r2SCAN+SOC predicts that ScCu2Al3 in #191 (lattice parameters set to YCu2Al3 values) has a D(E) averaged from about 0.2 eV below to about 0.2 eV above E_F of 0.278 states/eV per atom. PET-OMat-S (machine-learned potential) gives Hg4PbTe5 in #166 a minimum optical phonon frequency ω_min at the Γ point (imaginary modes negative) of -59.29 cm-1. r²SCAN predicts that CO2 in P42/mnm (at 6 GPa) (remark: doubtful: it includes the strain energy of another functional's geometry) has an enthalpy difference with respect to the Cmce structure of -0.970 meV per atom. optPBE-vdW predicts that RhNiSi3Ge in P21/m (remark: doubtful: the average over energy may be far from the value at the Fermi level itself, and can even change the other way) has a D(E) averaged from about 0.4 eV below to about 0.4 eV above E_F of 0.272 states/eV per atom. PBEsol gives LaInS2 in #166 (-3% (0001) biaxial strain) an average volume per atom of 26.7 Å³/atom. r²SCAN predicts that Ag8Al in #139 (remark: doubtful) has a D(E) averaged from about 0.2 eV below to about 0.2 eV above E_F of 0.297 states/eV per atom. PBEsol predicts that Ca3GeO5 in P-43m (-0.5% biaxial strain in the (001) plane) (remark: doubtful) has a hole effective mass (harmonic mean over directions) of 1.970 m_e. rev-vdW-DF2 gives NaTaI6 in #12 (+2% (010) biaxial strain) a computed band-gap energy of 0.81 eV. PBEsol predicts that WTi2Al3 in #38 (under uniaxial strain of -2.4% in the [001] direction) has an average volume per atom of 15.3 Å³/atom. PBEsol predicts that MoPt3 in #221 has a bulk modulus B of 278 GPa. HSE06 gives Li5NI2 in #71 an average volume per atom of 20.2 Å³/atom. r²SCAN gives UOsB4 in #65 an average volume per atom of 10.1 Å³/atom. HSE12 predicts that Co in #63 (spin-unpolarized) (remark: doubtful: it includes the strain energy of another functional's geometry) has a ΔE vs. the FM-initialized calculation of 1633 meV per Co atom. RS-DDH predicts that ZnBr3 in #5 (lattice parameters set to CdBr3 values) has a computed direct band gap of 4.631 eV. WC predicts that SrCuF6 in #166 (remark: doubtful: the run may have ended in a false, metastable or unconverged electronic or spin state) has a D(E) averaged from about 0.2 eV below to about 0.2 eV above E_F of 0.591 states/eV per atom and a largest local spin magnetic moment μ_spin of 0.000 μ_B. r²SCAN gives Pt2Ni3IrAl6 in #38 a D(E) averaged from about 0.4 eV below to about 0.4 eV above E_F of 0.387 states/eV per atom. r²SCAN gives c-BN an electron effective mass of 0.37 m_e. r2SCAN+rVV10 predicts that Pb4MnSe2Te3 in #107 (-1.2% (001) biaxial strain) (remark: not the ground state) has a largest local spin magnetic moment μ_spin of 4.583 μ_B, a ΔE vs. the undeformed cell of 3.598 meV per atom and a mean in-plane stress σ_∥ (positive = tensile) of -1.623 GPa. r²SCAN gives W2O5 in #15 (-2% (001) biaxial strain) an a-axis length of 12.47 Å, a b-axis length of 4.744 Å, a lattice parameter c of 5.550 Å, a density ρ of 9.246 g/cc, a mean distance to the closest neighbouring atom of 1.886 Å and a minimum distance from W to its nearest neighbors of 1.858 Å. BEEF-vdW predicts that Hf2TaGe2 in #127 has a D(E) averaged from about 0.2 eV below to about 0.2 eV above E_F of 0.395 states/eV per atom. r²SCAN predicts that DyPo in #166 has an E_form of -1.44 eV atom⁻¹. r²SCAN gives Sc2Ti6N in #225 (under uniaxial strain of -3% in the [001] direction) a density ρ of 4.300 g/cc, a mean distance to the closest neighbouring atom of 2.329 Å, a minimum distance from Ti to its nearest neighbors of 2.107 Å, a distance from Ti to its farthest first-shell neighbor of 2.176 Å and an average transverse strain of 1.291 %. RPA@r2SCAN predicts that Ti2Co3Rh3 in #166 has an E_form of -0.38 eV atom⁻¹. LDA predicts that CoNi7 in #187 has an E_form of 0.02 eV atom⁻¹.